{"formula": "Ti3V2C5", "case": "(010)-cut slab, approximately 8 Å thick, with Cr on the outermost Ti sites", "xc": "DFT (PBEsol)", "density of states within about 0.2 eV of the Fermi level [states/eV per atom]": 0.643, "spin polarisation near the Fermi level [%]": 1.02}
{"formula": "AgMnSe2", "sg": "P-3m1", "case": "(11-20) surface, 5.6 Å film", "xc": "HSE06 hybrid DFT", "density of states within about 0.2 eV of the Fermi level [states/eV per atom]": 0.314, "spin polarisation near the Fermi level [%]": 100, "largest spin moment on one atom [μB]": 4.391}